Calculated properties

Task: estimate the TASK result for Al2SSe2 (Cc, no. 9) ((010) in-plane biaxial strain of +1%).
Answer: calculated smallest direct gap 4.498 eV

Q: What does PBEsol+DMFT give for ScNb2Zn6 (P6/mmm, no. 191)?
A: The largest lasting moment of a d shell in the paramagnet is 0.196 μB, the largest instantaneous moment of a d shell is 1.809 μB and the mass enhancement of the quasiparticles is 1.106.

Task: estimate the r2SCAN meta-GGA result for Hf2MoNi (P4/mmm, no. 123) (lattice fixed to that of Hf2MoPd) (remark: doubtful: differences from other cells or methods may come from unequal k-meshes, smearings or other settings; without LO-TO splitting).
Answer: highest zone-center phonon frequency 189 cm-1

Task: estimate the DFT (PBEsol) result for Ga2AlN3 (P3m1) (-1.5% uniaxial strain along [0001]).
Answer: energy relative to the unstrained cell 2.998 meV/atom and uniaxial stress, positive in tension -5.711 GPa

Task: estimate the DFT-LDA result for MgSm3Y2 (P4/mmm, no. 123).
Answer: density of states within about 0.2 eV of the Fermi level 6.690 states/eV per atom, spin polarisation near the Fermi level 79.95 % and largest spin moment on one atom 5.731 μB

Q: What does DFT (PBEsol) give for Ta5Ru (Cmmm) (+1.5% uniaxial strain along [100]) (remark: without LO-TO splitting)?
A: The highest zone-center phonon frequency is 200 cm-1.

Q: What does PET-MAD-S 1.6 (machine-learned potential) give for ScRhZnAu (Pmmm, no. 47)?
A: The lowest optical phonon at the zone centre (negative if imaginary) is 97.29 cm⁻¹.

Q: What does PBEsol+D3(BJ) give for Ba2BeN2 (I4/mmm, no. 139) (ε = +1.5% along [100], all other strain components zero)?
A: The calculated band gap is 0.6 eV.

Task: estimate the PET-OMAD-S (machine-learned potential) result for HfZrTa2Ge2 (I4mm, no. 107).
Answer: lowest optical phonon at the zone centre (negative if imaginary) 92.54 cm⁻¹

Task: estimate the PET-OMat-S (machine-learned potential) result for VRh2Ga (Fm-3m, no. 225).
Answer: volume 14 Å³/atom

Q: What does r2SCAN meta-GGA give for CsMgAgSe2 (Cmme, no. 67)?
A: The volume is 31 Å³/atom.

Q: What does r2SCAN meta-GGA give for Zr2Ir (I4/mcm, no. 140) (applied [100]–[001] shear of +4.5%) (remark: without LO-TO splitting)?
A: The highest zone-center phonon frequency is 203 cm-1.

Q: What does DFT (PBEsol) give for AlInGa2P3As (Cm)?
A: The volume is 22 Å³/atom.

Task: estimate the MACE-MPA-0 (machine-learned potential) result for Ti3MoIr2 (Cmmm, no. 65) ((001) in-plane biaxial strain of -0.5%).
Answer: volume 15 Å³/atom

Q: What does HSE06 hybrid DFT give for Sr5Se3STe (Cm, no. 8) (remark: doubtful: it includes the strain energy of another functional's geometry)?
A: The energy of mixing from Sr5Se4Te and Sr5S4Te in the I4/m structure is 3.189 meV/atom.

Task: estimate the DFT (PBEsol) result for Ca2NiAuIn4 (Amm2, no. 38).
Answer: volume 22 Å³/atom